Simulation summary

According to PBEsol, the step edge parallel to [0001] between (10-10) terraces of hexagonal cobalt metal (space group P6$_{3}$/mmc) (unreconstructed, terrace ending in a close pair of planes, one layer high, from the vicinal (6-1-50) surface with terraces 13.5 Å wide, lowest-energy edge termination in PBEsol, whose least coordinated atom is Co with 7 neighbours, mean over the Co atoms with 8 neighbours within 2.92 Å) has an outward displacement from the bulk position normal to the vicinal surface of -0.06 angstrom, a mean signed deviation of bond lengths from their bulk values of -1.2 %, a mean energy of the filled d states (E$_{F}$ set to zero) of -2.06 eV and a local magnetic moment of 1.78 μ_B.
At the PBEsol level, a kink in the [1-11]-directed step bounding the (110) terrace of cubic nickel monoaluminide (space group Pm-3m) (unreconstructed, from the vicinal (6 5 -2) surface with kinks 8.3 Å apart and terraces 7.7 Å wide, the sort of kink that has 0.5 more Al atoms than the crystal and its terraces would have, for the Al atom with 8 neighbours within 2.98 Å) shows an outward displacement from the bulk position normal to the vicinal surface of -0.03 angstrom and a mean signed deviation of bond lengths from their bulk values of -0.3 %.
At the PBEsol level, a kink in the [011]-directed step bounding the (100) terrace of cubic iridium (space group Fm-3m) (unreconstructed, from the vicinal (29 -5 3) surface with kinks 10.8 Å apart and terraces 9.8 Å wide, for the Ir atom with 11 neighbours within 3.25 Å) shows an outward displacement from the bulk position normal to the vicinal surface of 0.05 angstrom, a mean signed deviation of bond lengths from their bulk values of -0.6 % and a mean energy of the filled d states (E$_{F}$ set to zero) of -3.70 eV.
At the r2SCAN level, tetragonal titanium monoaluminide (101) (space group P4/mmm) (L10 structure, 15.6 Å slab, relaxed in the 1×1 cell, cut between atomic planes 1.42 Å apart, with Ti and Al outermost on both sides, for the Ti atom 1.43 Å below the outermost atom) (remark: r2SCAN probably overstates the clean faces' magnetism) shows an out-of-plane displacement Δz from the bulk site (positive outward) of -0.02 angstrom, a displacement parallel to the surface from the ideal bulk site of 0.07 angstrom, a partial charge from Bader analysis of 0.69 e, a closest Ti–Ti separation of 2.747 angstrom and a local magnetic moment of 0.61 μ_B.
At the r2SCAN level, orthorhombic titanium monosilicide (100) (space group Pnma) (FeB-type structure, axes b < c < a, 19.5 Å slab, relaxed in the 1×1 cell, cut between atomic planes 0.96 Å apart, with Ti outermost on both sides, for the Si atom 1.09 Å below the outermost atom) (remark: r2SCAN probably overstates the clean faces' magnetism) shows an out-of-plane displacement Δz from the bulk site (positive outward) of -0.02 angstrom, a displacement parallel to the surface from the ideal bulk site of 0.04 angstrom, a partial charge from Bader analysis of -1.42 e and a closest Si–Si separation of 2.364 angstrom.
At the r2SCAN level, cubic TiPt$_{3}$ (100) (space group Pm-3m) (L12 structure, 15.7 Å slab, relaxed in the 1×1 cell, cut between atomic planes 1.96 Å apart, with Pt and Ti outermost on one side and Pt on the other, on the side cut with Pt outermost, for the Ti atom 1.72 Å below the outermost atom) shows an out-of-plane displacement Δz from the bulk site (positive outward) of 0.13 angstrom, a displacement parallel to the surface from the ideal bulk site of 0.00 angstrom, a partial charge from Bader analysis of 1.69 e and a shortest Ti-Pt interatomic distance of 2.607 angstrom.
According to r2SCAN, the (10-10) surface of Ni2Al3 (space group P-3m1) (D513 structure, 17.3 Å slab, relaxed in the 1×1 cell, cut between atomic planes 1.16 Å apart, with Al outermost on one side and Ni and Al on the other, on the side cut with Ni and Al outermost, for the Al atom 2.19 Å below the outermost atom) has an out-of-plane displacement Δz from the bulk site (positive outward) of -0.03 angstrom, a displacement parallel to the surface from the ideal bulk site of 0.03 angstrom, a partial charge from Bader analysis of 1.88 e and a shortest Al-Ni interatomic distance of 2.3 angstrom.
According to r2SCAN, orthorhombic hafnium disilicide (110) (space group Cmcm) (C49 structure, axes c < a < b, 17.7 Å slab, relaxed in the 1×1 cell, cut between atomic planes 0.70 Å apart, with Si outermost on both sides, on one of the slab's two faces, for the Si atom 0.61 Å below the outermost atom) (remark: r2SCAN probably overstates the clean faces' magnetism; may depend on the slab's thickness; the slab may have begun to change phase, so it may depend on the thickness) has an out-of-plane displacement Δz from the bulk site (positive outward) of 0.10 angstrom, a displacement parallel to the surface from the ideal bulk site of 0.38 angstrom, a partial charge from Bader analysis of -0.66 e, a closest Si–Si separation of 2.328 angstrom and a local magnetic moment of 0.00 μ_B.
At the PBEsol level, the close-packed A-type step (square microfacet) on the Ti-terminated (111) surface of cubic titanium(III) nitride (space group Fm-3m) (unreconstructed, one layer high, from the vicinal (112) surface with terraces 6.9 Å wide, second lowest-energy edge termination in PBEsol at midway chemical potentials, whose least coordinated atom is Ti with 3 neighbours, with 0.33 more N atoms per period than the crystal and its terraces would have, mean over the Ti atoms with 3 neighbours within 2.53 Å) shows an outward displacement from the bulk position normal to the vicinal surface of -0.15 angstrom, a mean signed deviation of bond lengths from their bulk values of -4.9 % and a mean energy of the filled d states (E$_{F}$ set to zero) of -2.65 eV.
At the r2SCAN level, hexagonal beryllium monoxide (0001) (space group P6$_{3}$mc) (wurtzite structure, 21.9 Å slab, relaxed in the 1×1 cell, cut between atomic planes 1.65 Å apart, with Be outermost on one side and O on the other, on the side cut with O outermost, for the Be atom 0.32 Å below the outermost atom) (remark: may depend on the slab's thickness) shows an out-of-plane displacement Δz from the bulk site (positive outward) of 0.13 angstrom, a displacement parallel to the surface from the ideal bulk site of 0.00 angstrom, a partial charge from Bader analysis of 1.73 e, a shortest Be-O interatomic distance of 1.588 angstrom and a local magnetic moment of 0.02 μ_B.
At the r2SCAN level, cubic rhodium monosilicide (100) (space group P2$_{1}$3) (B20 structure, 18.7 Å slab, relaxed in the 1×1 cell, cut between atomic planes 1.43 Å apart, with Rh and Si outermost on both sides, for the Si atom 2.24 Å below the outermost atom) shows an out-of-plane displacement Δz from the bulk site (positive outward) of 0.00 angstrom, a displacement parallel to the surface from the ideal bulk site of 0.00 angstrom, a partial charge from Bader analysis of 0.98 e and a shortest Si-Rh interatomic distance of 2.408 angstrom.
According to r2SCAN, cubic calcium difluoride (100) (space group Fm-3m) (fluorite-type structure, 16.3 Å slab, relaxed in the 1×1 cell, a cut that shares one atomic plane's atoms between the two sides, with F outermost on both sides, for the Ca atom 1.07 Å below the outermost atom) (remark: may depend on the slab's thickness) has an out-of-plane displacement Δz from the bulk site (positive outward) of 0.03 angstrom, a displacement parallel to the surface from the ideal bulk site of 0.00 angstrom, a partial charge from Bader analysis of 1.68 e and a shortest Ca-F interatomic distance of 2.2 angstrom.
According to r2SCAN, tetragonal ruthenia (110) (space group P4$_{2}$/mnm) (rutile-type structure, 15.8 Å slab, relaxed in the 1×1 cell, cut between atomic planes 0.70 Å apart, with O outermost on both sides, for the outermost O atom) has an out-of-plane displacement Δz from the bulk site (positive outward) of -0.06 angstrom, a displacement parallel to the surface from the ideal bulk site of 0.00 angstrom, a partial charge from Bader analysis of -0.78 e and a shortest O-Ru interatomic distance of 1.889 angstrom.
At the r2SCAN level, orthorhombic zirconium disilicide (001) (space group Cmcm) (C49 structure, axes c < a < b, 18.3 Å slab, relaxed in the 1×1 cell, cut between atomic planes 1.83 Å apart, with Zr and Si outermost on both sides, for the Si atom 0.23 Å below the outermost atom) shows an out-of-plane displacement Δz from the bulk site (positive outward) of -0.10 angstrom, a displacement parallel to the surface from the ideal bulk site of 0.03 angstrom, a partial charge from Bader analysis of -0.59 e and a closest Si–Si separation of 2.475 angstrom.
According to r2SCAN, the (100) surface of BaSnO3 (space group Pm-3m) (cubic perovskite structure, 16.5 Å slab, relaxed in the 1×1 cell, cut between atomic planes 2.07 Å apart, with Ba and O outermost on one side and Sn and O on the other, on the side cut with Ba and O outermost, for the Ba atom 0.13 Å below the outermost atom) (remark: may depend on the slab's thickness) has an out-of-plane displacement Δz from the bulk site (positive outward) of -0.14 angstrom, a displacement parallel to the surface from the ideal bulk site of 0.00 angstrom, a partial charge from Bader analysis of 1.57 e and a shortest Ba-O interatomic distance of 2.832 angstrom.
According to PBEsol, the step edge parallel to [1-11] between (110) terraces of tungsten silicide (C11b structure, unreconstructed, one layer high, from the vicinal (4 3 -1) surface with terraces 13.7 Å wide, second lowest-energy edge termination in PBEsol at midway chemical potentials, whose least coordinated atom is Si with 5 neighbours, with 1 more Si atom per period than the crystal and its terraces would have, mean over the W atoms with 8 neighbours within 3.13 Å) has an outward displacement from the bulk position normal to the vicinal surface of -0.14 angstrom, a mean signed deviation of bond lengths from their bulk values of -1.4 % and a mean energy of the filled d states (E$_{F}$ set to zero) of -2.41 eV.